Computed values

Formula  Space group  Case  Method  Remark  Result
Nb3Au  P4/mmm  -  PET-OMAD-S (machine-learned potential)  without LO-TO splitting  highest zone-center phonon 222 cm⁻¹
Pt2NiGa  P4/mmm  +6.75% [001]/[100] shear strain  PBEsol  -  lowest optical phonon at the zone centre (negative if imaginary) 61.87 cm⁻¹
ordered ZnS0.8Se0.2  Imm2  -  HSE06  -  calculated band gap 2.99 eV
Nb2Au  P-1  -  SevenNet-l3i5 (machine-learned potential)  doubtful: it relaxed to a cell whose proportions differ from the given one's by over 8%  volume 18.4 Å³ per atom
V2SbS  R3m  -  MACE-MPA-0 (machine-learned potential)  -  elastic constant C11 117.0 GPa; elastic constant C12 60.12 GPa; elastic constant C13 55.51 GPa; elastic constant C33 158.6 GPa; elastic constant C44 -14.21 GPa
sulfur dioxide  Aea2  -  rVV10  -  formation energy -1.17 eV per atom
BeMg3Te4  Cm  -  r2SCANh  -  calculated band gap 3.33 eV
LiCd2AlSe4  I-42m  -  r2SCAN+D3(BJ)  -  calculated smallest direct gap 2.247 eV
Ni2AuCu3  P4/mmm  -  HSE06  -  volume 12.3 Å³ per atom
Cd2Zn3SSe4  R3m  (11-20) biaxial strain, ε_∥ = -4.5%, ε_⊥ = 0  Stillinger-Weber (force field)  -  lowest optical phonon at the zone centre (negative if imaginary) 48.44 cm⁻¹
TaSe4  P4/mcc  -  r2SCAN  -  shear modulus (Hill average) 39.18 GPa; Young's modulus (Hill average) 96.00 GPa; elastic constant C11 128.1 GPa; elastic constant C12 28.80 GPa; elastic constant C13 15.53 GPa; elastic constant C33 148.0 GPa
Ag2Sb  C2/c  -  r2SCAN  -  lowest optical phonon at the zone centre (negative if imaginary) 30.10 cm⁻¹